SevenNet-0 (machine-learned potential) gives a neutral lithium-on-silicon antisite in alpha-LiSiNO (32-atom cell, from the pure elements) a formation energy of 7.88 eV.
EAM (force field) predicts that FePtNi in #156 (remark: without LO-TO splitting) has a highest zone-center phonon of 275 cm⁻¹.
RPBE gives Hf2TeSO10 in #26 (remark: doubtful: it includes the strain energy of another functional's geometry) a formation energy of -1.87 eV per atom.
PET-OMat-S (machine-learned potential) predicts that a tantalum atom occupying a titanium lattice site (site 1 of 3) in TiSiC2 in #156 (1 in 9) has a substitution energy of 0.07 eV.
r2SCAN+D3(BJ) predicts that Mo4S4SeTe3 in #156 has a lattice constant a of 3.314 Å and a lattice constant c of 26.20 Å.
r²SCAN gives the (100) surface of NiIrSi2 in Pmn21 (3.4 Å film) a work function of 4.60 eV.
revPBE predicts that the (11-20) surface of VCrMo2N4 in P-3m1 (7.0 Å film) (remark: doubtful) has a calculated band gap of 0.00 eV.
optB88-vdW predicts that the (110) surface of Nb2WCrN2 in P4mm (6.5 Å film) (remark: doubtful) has a work function of 3.80 eV.
r²SCAN predicts that As substituting for Si in Co3NiSi8 in Pm-3m (1 in 16) has a density of states within about 0.4 eV of the Fermi level of 0.232 states/eV per atom.
As measured, bulk Sb2Se3 (orthorhombic, Pnma) has a band gap of 1.2 eV (0 K, approximate). HSE06@PBE gives an atomically thin sheet of orthorhombic Sb2Se3 in #62 (2 layers) a calculated band gap of 1.22 eV.
r2SCAN+rVV10 predicts that an atomically thin sheet of HfSSe in #11 (2 layers) has an ionization energy of 6.10 eV.
r²SCAN predicts that HfZrTi6N8 in Amm2 has a formation energy of -1.95 eV per atom.
r²SCAN predicts that a nitrogen atom occupying an oxygen lattice site (next to 2 Ca and 2 Zn) in CaZn3O4 in #38 (25% N) has a net spin moment of the cell of 0.999 μB.
DFT-LDA gives the (100) surface of Mg2ZnO3 in P21/m (5.1 Å film) a mean distance to the nearest neighbour of 1.872 Å, a distance between the film's outermost nuclei of 4.418 Å and a shortest distance between two atoms of 1.861 Å.
GGA-PBE gives L10 NiCu in #123 a volume of 11.4 Å³ per atom.
As measured, NbSi2 (P6222) has a work function of 4.19 eV (298 K). GGA-PBEsol predicts that the (001) surface of C11b NbSi2 in I4/mmm (12.2 Å film) has a work function of 4.37 eV.